Within DFT (r2SCAN), Lu3Fe2Co6Ni (R-3m) is found to have a magnetic moment per atom of 1.10 Bohr magnetons per atom. Within DFT (PBEsol), Hf3Zr5Zn2 (Amm2, orthorhombic) (remark: doubtful) is found to have a lattice parameter c of 20.29 Å.